Calculated properties

[HSE06-D3(BJ)//r²SCAN+rVV10] otherwise clean Si(001)-(2×1) with one subsurface C atom directly below the reaction site, reaction GeH3* → GeH2* + H* (decomposition of an adsorbed fragment; the group's H moves to a surface Si atom that is three or more bonds from its site, and its Ge atom bonds to a surface Si atom that is two bonds from its site) at the two atoms of one dimer (Si-GeH3 and Si-H), 2.36 nm² cell (remark: not checked against measurements; other bonds change too): reaction energy = -1.59 eV
[optB88-vdW//r²SCAN+rVV10] bare (0001) face of ruthenium, reaction HfCl4 → HfCl3* + Cl* at a full inhibitor layer of trimethylamine (bound by NMe3 → C3H8N* + ½ H2; 3.2 per nm²), 1.57 nm² cell (remark: not checked against measurements; the inhibitors move aside, over an unknown barrier): reaction energy (from the separated reactants to the adsorbed products) = -1.72 eV
[RPBE//r²SCAN+rVV10] Ir(111) surface, no adsorbates or surface termination groups, reaction Me* + H* → CH4 (ligand's removal by adsorbed hydrogen; following CH4 → Me* + H*), 1.02 nm² cell (remark: not checked against measurements): reaction energy (to the separated products) = -0.48 eV, reaction energy (to the adsorbed products, before desorption) = -0.35 eV, desorption energy of the gaseous product = -0.14 eV
[HSE06-D3(BJ)//r²SCAN+rVV10] chlorinated rutile TiO₂(110) (2.6 terminal Cl/nm², 2.6 bridging Cl/nm²), etch step *TiCl2 + *O + HF(g) + HF(g) → *TiCl2-F + *O-H + HF(g) (HF splitting its H-F bond over TiCl2 and O, with a second HF as the proton's relay), at a site where one Ti atom starts bonded to O at 1.83, O at 1.84, O at 1.96, O at 2.01, Cl at 2.47, Cl at 2.50 Å, 1.15 nm² cell (remark: not checked against measurements; includes the strain of a crowded layer; other bonds change too; sensitive to the slab's thickness; the product isn't quite the equation's): reaction energy (from the separated reactants to the separated products) = -0.44 eV, reaction energy (from the separated reactants to the adsorbed products, before desorption) = -1.40 eV, desorption energy of the gaseous product = 0.96 eV
[optB88-vdW//r²SCAN+rVV10] amorphous Si₃N₄ film surface with NH₂ and NH site densities of 4.3 and 4.3 nm⁻², respectively, reaction MoF6 → MoF5* + F* at a full inhibitor layer of acetic acid (bound by AcOH + NH2* → C2H3O2* + NH3; 4.3 per nm²), 1.16 nm² cell (remark: not checked against measurements; its edge-sharing tetrahedra may be unusually reactive; one patch of a glass that a learned potential made; the slab has a lower form): reaction energy (from the separated reactants to the adsorbed products) = -1.04 eV
[optB88-vdW//r²SCAN+rVV10] bare (0001) face of cobalt, reaction MoCl5 → MoCl4* + Cl*, 0.84 nm² cell (remark: not checked against measurements; its electronic state is in doubt): reaction energy (from the separated reactants to the adsorbed products, with the surface annealed) = -4.70 eV
[rev-vdW-DF2//r²SCAN+rVV10] bare (110) face of tungsten, reaction Ru(EtCp)2 → C14H17Ru* + H* (by C-H scission; Ru(EtCp)2 = bis(ethylcyclopentadienyl)ruthenium), 1.13 nm² cell (remark: not checked against measurements): reaction energy (from the separated reactants to the adsorbed products) = -4.37 eV
[RPBE//rev-vdW-DF2] CH₂CHC* → CHCHC* + H* on the Si-terminated TaSi₂(101̄2) surface (remark: not checked against measurements; the surface itself rearranges): reaction energy (each species adsorbed separately) = -0.29 eV